Calculated properties

Task: estimate the r²SCAN+U result for Ca2HfVO6 in P21/c.
Answer: volume 11.7 Å³ per atom